First-principles data

compound	space group	case	theory	remark	E_f [eV per atom]
Ca2Zn3O5	R3m	-	LDA	doubtful: it includes the strain energy of another functional's geometry	-2.10
Sb4Ga3P5As2	R3m, no. 160	-	PW91	-	0.03
W2Nb2S3Se5	Pm	-	PBE+D3(BJ)	-	-0.84
sodium zinc antimonide	P4/nmm, no. 129	-	PBEsol	-	-0.28
CuPt-ordered InAlP2	R3m	-	PBEsol	-	-0.37
TiTa2HfSi4	R3m, no. 160	-	rSCAN	doubtful: it includes the strain energy of another functional's geometry	-0.31
NiMn2Cs3F9	R-3m, no. 166	-	PBE+U	-	-2.89
Ga2Mo	P63/mmc, no. 194	-	PW91	-	0.30
Au2Cu2InAl	P-6m2	-	PET-OMat-S (machine-learned potential)	-	-0.08
Re4S3Te5	P3m1	-	LDA	-	-0.04
CsCl-type LiPd	Pm-3m	-	WC	-	-0.39
MnCo2P2O8	P21/c	-	PBE+U	-	-2.28
InAlPSb	Pmm2	-	PBE+D2	doubtful: it includes the strain energy of another functional's geometry	-0.07
Pb4SSe2Te	Pm, no. 6	-	LAK	doubtful: it includes the strain energy of another functional's geometry	-0.63
Y2Si2O7	P21/m	-	PBEsol	-	-3.33
ordered Al0.5In0.5N	Pmma, no. 51	-	rev-vdW-DF2	-	-0.24
LiZr2NiIn	Cmmm	-	LDA	-	-0.27
PbSi7	Pm	-	r2SCAN	-	0.17
Nb3AsP2	Cm	Cm order with 25% unlike pairs	r2SCAN	doubtful: it includes the strain energy of another functional's geometry	-0.96
NbZrPb2O6	P4/mmm, no. 123	-	PBE	doubtful: it includes the strain energy of another functional's geometry	-2.16
Fe2CoPt3Ni2	Cmmm	-	SevenNet-0 (machine-learned potential)	-	-0.11
PCoS3	P4mm	-	rev-vdW-DF2	-	-0.03
AgCu4CoSn2	R3m	-	PBEsol	-	0.08
ordered Hg0.4Zn0.6O	R3m, no. 160	-	SevenNet-l3i5 (machine-learned potential)	-	-0.87